Computed values

With PBEsol, we obtain for PZT 50/50 (#87) (-1.5% isotropic strain within the (001) plane) a strain component in the direction normal to (001) of 1.237 %.
Calculations on Ga$_3$AsSb$_2$ (#119) (+1.5% isotropic strain within the (001) plane) with PBEsol yield a strain component in the direction normal to (001) of -1.463 %.
With r²SCAN, we obtain for K$_2$Zn$_6$O$_7$ (#136) (-2.4% isotropic strain within the (001) plane) a strain component in the direction normal to (001) of 2.574 %.
Calculations on ordered Na$_{0.5}$Li$_{0.5}$Cl (#123) (-4.5% isotropic strain within the (001) plane) with PBE yield a strain component in the direction normal to (001) of 3.039 %.
Calculations on anatase titania (-1% isotropic strain within the (001) plane) with PBEsol yield a strain component in the direction normal to (001) of 1.610 %.
With PBEsol, we obtain for ordered Ge$_{0.1}$Si$_{0.9}$ (#82) (-0.8% isotropic strain within the (001) plane) a strain component in the direction normal to (001) of 0.623 %.
With PBEsol, we obtain for Ca$_2$Pb$_3$Sn$_3$ (#115) (+1.5% isotropic strain within the (001) plane) a strain component in the direction normal to (001) of -1.711 %.
With r²SCAN, we obtain for PbSiGe2 (P-4m2) (+0.5% biaxial strain in the (001) plane) a strain component in the direction normal to (001) of -0.430 %.
Calculations on ordered MgS$_{0.5}$Se$_{0.5}$ (#115) (+1% isotropic strain within the (001) plane) with PBEsol yield a strain component in the direction normal to (001) of -1.500 %.
With PBEsol, we obtain for V$_4$Zn$_5$ (#139) (+1.6% isotropic strain within the (001) plane) a strain component in the direction normal to (001) of -1.978 %.
Calculations on NaAgSe (#129) (-0.75% isotropic strain within the (001) plane) with LDA yield a strain component in the direction normal to (001) of 0.696 %.
With PBEsol, we obtain for ordered Hf$_{0.5}$Zr$_{0.5}$O$_2$ (#115) (+1.2% isotropic strain within the (001) plane) a strain component in the direction normal to (001) of -0.471 %.
With PBEsol, we obtain for tetragonal lithium indium oxide (-3.6% isotropic strain within the (001) plane) a strain component in the direction normal to (001) of 8.217 %.
With PBEsol, we obtain for hafnia (#137) (-1.5% isotropic strain within the (001) plane) a strain component in the direction normal to (001) of 0.695 %.
With r²SCAN, we obtain for Y$_3$Si$_6$N$_{11}$ (#100) (+3% isotropic strain within the (001) plane) a strain component in the direction normal to (001) of -1.069 %.
Calculations on Ba$_2$TiSnO$_6$ (#123) (-1% isotropic strain within the (001) plane) with PBE yield a strain component in the direction normal to (001) of 0.703 %.
With PBE, we obtain for K3BiNb2O9 (P4mm) (+1.2% biaxial strain in the (001) plane) a strain component in the direction normal to (001) of -0.239 %.
With PBE, we obtain for NaCrN$_2$ (#122) (-0.8% isotropic strain within the (001) plane) a strain component in the direction normal to (001) of 0.952 %.
With PBEsol, we obtain for BaSrTi2O6 (P4mm) (-1.5% biaxial strain in the (001) plane) a strain component in the direction normal to (001) of 2.013 %.
With PBEsol, we obtain for Au$_3$Cu$_4$ (#44) (-2% isotropic strain within the (001) plane) (remark: doubtful) a strain component in the direction normal to (001) of 3.249 %.
With PBEsol, we obtain for InGaAl2N4 (P-42m) (+1% biaxial strain in the (001) plane) a strain component in the direction normal to (001) of -1.199 %.
With PBEsol, we obtain for Pd2Co3 (R-3m) (+0.8% biaxial strain in the (001) plane) a strain component in the direction normal to (001) of -0.506 %.
Calculations on TiNiSi$_2$ (#123) (-1.5% isotropic strain within the (001) plane) with PBEsol yield a strain component in the direction normal to (001) of 1.279 %.
Calculations on layered perovskite Na$_2$La$_2$Ti$_3$O$_{10}$ (+3% isotropic strain within the (001) plane) with PBEsol yield a strain component in the direction normal to (001) of -2.569 %.